Computed values

Calculations on the reaction Si-O + CH3OH → Si-OCH3 + H-O of one molecule with one Si-O bond in amorphous La2Si2O7 (at one 1.63 Å bond picked for a low transition state and for a low product, with the attacked Si bonded to 4 O, and the leaving O to 1 Si and 2 La at angles of 100° and 130° to the bond) with PBE0-D3(BJ) on r²SCAN+rVV10 geometries (remark: barely checked against measurements; a learned potential made the glass; other bonds change too; probably about 0.2 eV too low, to judge by coupled cluster on molecules; the search is unsure in glasses with a metal; the highest of 2 saddles; includes a lasting rearrangement of the glass) yield an E(TS) − E(free molecule) − E(empty glass) of 0.09 eV.
With rev-vdW-DF2, we obtain for an adatom of Si on free-standing monolayer 1T-PtSe2 (remark: depends on the cell's size; the same atoms are lower as another defect; not checked against measurements) a formation energy when neutral (from diamond-structure Si) of 1.12 eV.
Calculations on a shorted capacitor of polar (Pca21) HfO2 (001) between Ti-ended TiN(111) electrodes (8 cation planes thick, rock-salt TiN strained to fit the film, abrupt single-domain model, polarization counted from cubic fluorite, with 1/2 O removed and 1/2 N added for each outermost cation at its top interface, polarized toward the top interface, planes counted from the interface that the polarization points away from) with r²SCAN+rVV10 (remark: not checked against measurements) yield a LDOS at E_F (cation plane 1) of 0.26 per eV per cation, a LDOS at E_F (cation plane 2) of 0.015 per eV per cation, a LDOS at E_F (cation plane 3) of 0.0022 per eV per cation, a LDOS at E_F (cation plane 4) of 0.00077 per eV per cation, a LDOS at E_F (cation plane 5) of 0.0047 per eV per cation and a LDOS at E_F (cation plane 6) of 0.059 per eV per cation.
With PBEsol (partly with r²SCAN force constants) + T-matrix and Boltzmann transport, we obtain for Mn on Ga's site in beta-Ga2O3 (space group C2/m) (octahedral Ga site, charge +1, 3 unpaired electrons, no free-carrier scattering, 1e20 defects/cm³) (remark: the same calculation in r2SCAN missed its lab check on dopants that give free carriers; the defect's scattering is probably a little low; leaves out scattering by the defect's spin or reorientation; the longest shear waves are probably too slow) an average phonon-defect scattering rate at 1 THz due to force-constant changes only of 0.082 ns⁻¹.
With r2SCAN meta-GGA, we obtain for Y on W's site in WSi2 (space group I4/mmm) (remark: not checked against measurements; may not be converged with the cell's size) an Y impurity formation energy, referenced to bulk Y and bulk W of 3.08 eV.
Calculations on a C atom (in a molecule with no bond to the surface; bonded to 3 H and N; one of 6 alike) of intact adsorbed SiH(NMe2)3 on β-Si3N4(0001) with 6.0 NH2 and 6.0 NH per nm² (coverage 0.67 per nm²) with HSE06 ΔSCF on r²SCAN+rVV10 geometries (remark: not checked against measurements) yield a C 1s core-level shift (CLS) referenced to C with 3 H and one N as bonded neighbors in the free tris(dimethylamino)silane (3DMAS) molecule of -1.00 eV.
With rev-vdW-DF2, we obtain for an ordered monolayer of the carboxylic acid C7HF5O2 (R-COOH → RCOO* + H*, R = pentafluorophenyl, H* on a surface anion) on clean AlN(10-10) (4.32 molecules/nm², 2 per cell) (remark: not checked against measurements) a reaction energy per molecule relative to the uncoated surface and gas-phase molecules (negative = favorable) of -4.39 eV and an area-normalized reaction energy with respect to the uncoated substrate and the vapor (negative values favorable) of -19.0 eV/nm².
With PBEsol ΔSCF on r²SCAN+rVV10 geometries, we obtain for a surface Cu atom (bonded to 3 Cu, and to C of the adsorbate; 1.9 Å above the adsorbate-free surface's top heavy atom) beside the adsorbed product of the step AlMe* → Al* + Me* (earlier: AlMe3 monomer dissociates at its bond to Me, then the fragment gives Me to the face) on bare (111)-oriented copper surface (θ = 1.14 nm⁻²) (remark: its lab check passed, but had no case like this; the product may have lower forms) a Cu 2p3/2 binding energy (referenced to the Fermi level, calibrated to one measured line) of 932.12 eV and a Cu 2p3/2 core-level shift with respect to the substrate line of -0.69 eV.
Calculations on polar orthorhombic (Pca21) Hf0.75Zr0.25O2 with Ge on 3.12% of the cation sites (stress-free, one quasi-random Hf23Zr8GeO64 cell, lowest unconstrained path found for polarization reversal in 32 formula units) with DFT-LDA (remark: not checked against measurements) yield an energy barrier for polarization reversal of 38.1 meV per formula unit.
Calculations on a Cl atom (bonded to Zn of the surface; accepting 2 H bonds from S) of reacted HCl (split into Cl (on Zn) and H (on S)) on cubic (zinc-blende) ZnS(110) with a 1:1 H2S:top-layer Zn ratio, one third of the H2S split to SH + H (θ = 0.82 nm⁻²) with PBEsol ΔSCF on r²SCAN+rVV10 geometries (remark: not checked against measurements; the surface is metastable, as it has a lower form; other products may be lower) yield a Cl 2p3/2 binding energy shift relative to Cl bonded to H in gas-phase HCl of -4.48 eV.
With r²SCAN+rVV10, we obtain for a ferroelectric Pca2_1 Hf0.5Zr0.5O2(111) film sandwiched between Ru(0001) electrodes under short-circuit conditions (6 cation planes thick, ordered alloy, hcp Ru strained to fit the film, abrupt single-domain model, polarization counted from cubic fluorite, with Hf in place of all the outermost cations at its top interface, polarized away from the top interface, at the interface that the polarization points toward) (remark: not checked against measurements) a N_contacts/A for O(film)–Ru(electrode) of 6.6 per nm², a length of the shortest contact between oxygen in the film and ruthenium in the electrode of 2.04 angstrom, an average O–Ru contact length (O in the film, Ru in the electrode) of 2.09 angstrom, a N_contacts/A for Zr(film)–Ru(electrode) of 17.7 per nm², a length of the shortest contact between zirconium in the film and ruthenium in the electrode of 2.95 angstrom and an average Zr–Ru contact length (Zr in the film, Ru in the electrode) of 3.40 angstrom.
Calculations on the reaction ScCp2Cl* → Sc(cyclo[CCHCHCHCH])CpCl* + H* on Al/Sc-terminated Al3Sc(111) precovered with 10.3 Sc per nm² (supercell area of 2.03 nm²) with harmonic transition-state theory on rev-vdW-DF2 (remark: this method missed its lab check on clean surfaces' barriers; the surface itself rearranges; may be too fast, as any rise to the separated fragments isn't counted) yield a common logarithm of the reaction probability per molecule striking the surface from the gas at 300 °C of 0.0.